Q: What does r²SCAN give for wurtz-stannite Cu2CdSiSe4?
A: The mass density is 5.40 g/cm3, the energy above the lowest-energy combination of other phases is -3 meV atom⁻¹ and the cohesive energy per atom is 3.43 eV atom⁻¹.